Computed values

At the HISS level, N on O's site near the interface of SiO2 on Si(001) (within a-SiO2, 0.5 Å beyond interface 2, first shell of 2 Si) (remark: one site in one model; the same calculation in HSE06 missed its lab check) shows a transition level above valence band of Si (0/-1) of 0.20 eV. According to TASK, the V_O + 2F defect close to the Si4O5N2/Si(001) interface (distance from interface 2 into the Si: 0.6 Å) (remark: one site in one model; one charge is only metastable; a nearby site is lower; a lower state of another sort isn't counted; the same calculation in HSE06 missed its lab check) has a transition level above valence band of Si (+2/+1) of -0.31 eV and a transition level above valence band of Si (+2/0) of -0.58 eV. At the TASK level, oxygen vacancy near the HfO2/Si(001) interface (d = 6.5 Å from interface 1 (upper Si(001)/a-HfO2 interface) into amorphous HfO2) (remark: one site in one model; one charge is only metastable; the same calculation in HSE06 missed its lab check) shows a transition level above valence band of Si (+1/0) of 1.26 eV. According to TASK, interstitial hydrogen near the HfSiO4/Si(001) heterointerface (0.1 Å into the amorphous HfSiO4 from interface 2, the lower (001) face of Si against HfSiO4, bonded to 2 Si at charge +1, bonded to 1 Si at charge -1) (remark: one site in one model; a metastable level in HSE06; the same calculation in HSE06 missed its lab check) has a transition level above valence band of Si (+1/0) of 0.50 eV and a transition level above valence band of Si (0/-1) of 0.39 eV.